Calculated properties

Mo₃Co₃Al₂ (R32, no. 155); r²SCAN+rVV10; volume: 13.1 Å³/atom